DFT results

Q: What does DFT (r2SCAN) give for Al_Cu (q = 0) in Al1 Cr1 Cu1 (P4/nmm) (24-atom cell)?
A: The density of states within about 0.4 eV of the Fermi level is 0.445 states/eV per atom.

Task: estimate the hybrid DFT (HSE06) result for V_Si (q = 0) in Cu3 Si1 Y2 (Fmmm) (36-atom cell).
Answer: density of states within about 0.4 eV of the Fermi level 0.482 states/eV per atom

Task: estimate the hybrid DFT (HSE06) result for Ga substituting for Al (8-fold site) in HfNi4Al3 (R-3m) (1 in 12) (remark: doubtful: it includes the strain energy of another functional's geometry).
Answer: substitution energy 0.6 eV

Task: estimate the PET-OMat-S (machine-learned potential) result for Ge1 Ni1 V1 (P2_1/m).
Answer: shear modulus (Hill average) 66.83 GPa, Young's modulus (Hill average) 176.9 GPa, Poisson's ratio (Hill average) 0.324, longitudinal speed of sound in a polycrystal 5.702 km/s, transverse speed of sound in a polycrystal 2.911 km/s and elastic Debye temperature 415.2 K

Q: What does PET-OMAD-S (machine-learned potential) give for PdPt4Ag3 (Amm2)?
A: The shear modulus (Hill average) is 56.97 GPa, the Young's modulus (Hill average) is 155.2 GPa, the highest zone-centre vibration of the computed cell is 201.0 cm⁻¹, the energy of mixing from Pt5Ag3 and Pd5Ag3 in the Amm2 structure is -7.529 meV/atom, the Poisson's ratio (Hill average) is 0.362 and the longitudinal speed of sound in a polycrystal is 4.026 km/s.

Q: What does DFT (r2SCAN) give for Rh1 Ti5 (P4/mmm)?
A: The density of states within about 0.4 eV of the Fermi level is 1.186 states/eV per atom.

Task: estimate the r2SCAN+SOC result for Mg_Zn in Pt6 Sc1 Zn1 (P4/mmm) (1 in 4) (remark: doubtful: it includes the strain energy of another functional's geometry).
Answer: substitution energy -1.0 eV

Task: estimate the DFT (r2SCAN) result for Pt1 Ru2 Si6 Zr6 (Immm).
Answer: mean distance from Pt to its 4 nearest neighbours 2.416 Å

Q: What does optB88-vdW give for Ag1 Al3 Ni2 (P3m1)?
A: The density of states within about 0.4 eV of the Fermi level is 0.489 states/eV per atom.

Task: estimate the DFT-PBEsol result for the (100) facet of Ag1 Au1 Mn1 (I4mm) (8.3 Å film).
Answer: work function 4.3 eV

Q: What does HISS+SOC give for a (001)-oriented slab of In2 Ni2 Sr1 (about 10 Å thick (on the ordered crystal's own axes), with Al for the outermost In)?
A: The work function is 4.0 eV.

Q: What does hybrid DFT (HSE06) give for the (100) facet of Al2 B2 Fe3 (Cmmm) (7.2 Å film)?
A: The computed band gap is 0.0 eV.

Task: estimate the AM05 result for Ge_Sn (q = 0) (site 2 of 5) in Ge2 Si5 Sn5 (P1) (24-atom cell).
Answer: computed gap between filled and empty levels 0.000 eV

Task: estimate the PET-OMat-S (machine-learned potential) result for As2 Cd1 Cs2 Mg1 (P-4m2).
Answer: volume 33 Å³/atom

Q: What does DFT (r2SCAN) give for Mg_Ag in Ag1 Ga4 Zn7 (P-3m1) (1 in 4)?
A: The lattice constant a is 2.905 Å, the lattice constant c is 25.75 Å, the mean distance from the doped site to its 12 nearest neighbours is 2.853 Å and the change in volume per atom is 0.369 %.

Task: estimate the DFT (LDA) result for V_Sc (q = 0) (site 4 of 4) in Al1 N6 Sc4 Y1 (Cm) (24-atom cell, from the pure elements) (remark: doubtful: it includes the strain energy of another functional's geometry).
Answer: formation energy 10.5 eV

Q: What does DFT (LDA) give for a two-dimensional crystal of Mo1 Te2 (P-6m2) (4 layers)?
A: The hole mass (harmonic mean over directions) is 0.664 m_e.

Q: What does DFT (r2SCAN) give for ordered Ta2.5Nb0.5Cd2 (Cmmm)?
A: The volume is 19 Å³/atom.

Task: estimate the HSE12s result for N_O (site 6 of 7) in Ba1 Mn3 O6 (C2/m) (1 in 24) (remark: not the ground state; doubtful: the cell isn't fully relaxed).
Answer: density of states within about 0.4 eV of the Fermi level 0.000 states/eV per atom, net spin moment of the cell 43 μB and largest spin moment on one atom 3.562 μB

Task: estimate the hybrid DFT (HSE06) result for Ca_K in K2 Na2 O4 Th1 (C2/m) (1 in 6).
Answer: computed widest gap near the Fermi level 2.295 eV, computed gap between filled and empty levels 0.336 eV, net spin moment of the cell 1 μB and largest spin moment on one atom 0.024 μB

Task: estimate the DFT (r2SCAN) result for Sc6Te5BrS6 (Imm2) (middle pair) (remark: doubtful).
Answer: interaction energy of the pair (negative for attraction) 0.019 eV

Task: estimate the DFT-PBEsol result for a neutral As-on-Tl antisite (next to 1 Ag, 1 As, 6 Se and 2 Tl) in AgTl2AsSe4 (P1) (32-atom cell).
Answer: mean outward shift of the defect site's first shell of neighbours -0.204 Å and largest shift of a host atom 1.701 Å

Q: What does DFT-PBEsol give for Ag1 Au4 In1 (C2/m)?
A: The density of states within about 0.4 eV of the Fermi level is 0.298 states/eV per atom.

Task: estimate the DFT (r2SCAN) result for Zn_Al (site 1 of 2) in Al2 Ga4 N3 P3 (P2) (1 in 8) (remark: doubtful).
Answer: substitution energy 1.8 eV

Q: What does DFT-PBEsol give for V_Cr (q = 0) in Cr2 Ru1 (Fd-3m) (24-atom cell, Ru-rich)?
A: The formation energy is 1.7 eV.

Q: What does DFT (LDA) give for the (100) facet of C1 Fe2 Si1 U1 (Cmcm) (7.3 Å film) (remark: doubtful: it includes the strain energy of another functional's geometry)?
A: The surface energy is 3.0 J/m2.

Task: estimate the DFT (LDA) result for Au_Sn (q = 0) in Au3 Sn4 U3 (I-43d) (40-atom cell, from the pure elements) (remark: not the ground state).
Answer: formation energy 0.9 eV

Task: estimate the DFT-PBEsol result for the (10-10) facet of body-centered cubic V (11.1 Å film).
Answer: work function 4.0 eV
When V (Im-3m) is measured, the work function is 4.12 eV (thermionic).

Task: estimate the rev-vdW-DF2 result for the (11-20) surface of Hf6CN2 (P-31m) (11.1 Å film) (remark: doubtful: it includes the strain energy of another functional's geometry).
Answer: surface energy 2.8 J/m2

Q: What does PET-OMAD-S (machine-learned potential) give for the (11-20) surface of YAuSi (P63mc) (10.6 Å film)?
A: The surface energy is 1.4 J/m2.

Q: What does N12 give for the (100) surface of Ca4Zn3In (I4/mmm) (13.0 Å film)?
A: The density of states within about 0.2 eV of the Fermi level is 0.734 states/eV per atom.

Task: estimate the DFT (r2SCAN) result for V_Zn (q = 0) (site 4 of 4) in Mg2 S3 Se3 Zn4 (Cm) (24-atom cell, from the pure elements) (remark: doubtful: it includes the strain energy of another functional's geometry).
Answer: formation energy 4.0 eV